With r2SCAN+rVV10//rev-vdW-DF2, we obtain for the reaction CH2NCH* → CH2* + HCN* on Al-terminated Ni2Al3(10-11) (remark: not checked against measurements) a reaction energy at infinite separation of the adsorbed species of -0.92 eV.